Simulation summary

PtPdAgMg (space group Pmmm) / hybrid DFT (HSE06) (remark: without LO-TO splitting) / highest Γ-point phonon frequency: 243 cm⁻¹
Cu<sub>2</sub>InSbO<sub>6</sub> (space group R3) / DFT (PBEsol) / V/N: 11.2 Å^3/atom
LuMoO<sub>4</sub>I (space group C2/m) / hybrid DFT (HSE06) (remark: without LO-TO splitting) / highest Γ-point phonon frequency: 983 cm⁻¹
lutetium orthovanadate (LuVO<sub>4</sub>) (space group Cmcm) / DFT (r2SCAN) / formation energy per atom: -3.18 eV/atom
TiTa<sub>2</sub>B<sub>4</sub> (space group Immm) / PET-OMAD-S (machine-learned potential) (remark: without LO-TO splitting) / highest Γ-point phonon frequency: 856 cm⁻¹
rock-salt SnTe (space group Fm-3m), +3% uniaxial strain along [110], other dimensions held / DFT (PBEsol) (remark: doubtful: the k-mesh, or the interpolation on it, may be too coarse) / lowest zone-center optical phonon frequency (negative if imaginary): -37.57 cm⁻¹
Al<sub>6</sub>N<sub>5</sub>P (space group P31m) / DFT (r2SCAN) / calculated E<sub>g</sub>^dir: 3.853 eV
Al<sub>2</sub>Se<sub>5</sub> (space group I4/m), -0.5% biaxial strain in the (001) plane / DFT (r2SCAN) (remark: without LO-TO splitting) / highest Γ-point phonon frequency: 415 cm⁻¹
Cu<sub>2</sub>HgSiSTe<sub>2</sub>Se (space group Cm) / DFT (PBEsol) / V/N: 23.8 Å^3/atom
ZrPd<sub>2</sub>Mg (space group Fm-3m) / PET-OMat-S (machine-learned potential) / lowest zone-center optical phonon frequency (negative if imaginary): 75.07 cm⁻¹
K2CaSnO4 (space group P2/m) / r2SCAN+D3(BJ) / direction-averaged optical dielectric constant: 3.336 / n<sub>∞</sub> (orientational average): 1.827
Rb2Sr2AsSb (space group P4mm) / hybrid DFT (HSE06) / calculated energy gap: 1.59 eV
aluminum tantalate (AlTaO<sub>4</sub>) (space group F-43m) / hybrid DFT (HSE06) / calculated E<sub>g</sub>^dir: 6.441 eV
NaLiSrSiO<sub>4</sub> (space group I-4) / vdW-DF2 / V/N: 12.7 Å^3/atom
CaMg<sub>2</sub>Al<sub>2</sub> (space group I4/mmm) / DFT (PBEsol) (remark: without LO-TO splitting) / highest Γ-point phonon frequency: 363 cm⁻¹
Be<sub>2</sub>Zn<sub>3</sub>SSe<sub>4</sub> (space group R3m), at 6 GPa / hybrid DFT (HSE06) / V/N: 18.6 Å^3/atom